Calculations on Sn2SiGeSe8 (P-1) with BEEF-vdW yield an energy relative to the composition-weighted average of SnGeSe4 and SnSiSe4 in their C2/m forms of -0.573 meV atom⁻¹.